NbW3Se2S2Te4 in Pm
functional: PET-OMat-S (machine-learned potential)
remark: doubtful: it includes the strain energy of another functional's geometry
alloy formation enthalpy from the Pm parent compounds NbW3Se4Te4 and NbW3S4Te4: -0.951 meV atom⁻¹